Calculated properties

Mn2TiGe (No. 225) / r²SCAN / magnetic moment per atom: 1.20 μB per atom